First-principles data

crystal  system  method  remark  spin–orbit coupling (SOC) correction to the optical mass for rigid-band filling of the pure host to the same electron density [%]
selenium-doped InSb (F-43m) with a dopant concentration of 9.0×10²⁰ atoms/cm³ (6.25% of the antimony replaced)  periodic array of neutral dopants, at the undoped r2SCAN+rVV10 lattice  r2SCAN meta-GGA  the same calculation in HSE06 missed its lab check  1
rutile GeO2 (P42/mnm) doped with Cl on 2.08% of the O sites (1.5×10²¹ cm⁻³)  periodic array of neutral dopants, at the undoped r2SCAN lattice  r2SCAN meta-GGA  the same calculation in HSE06 missed its lab check  0.0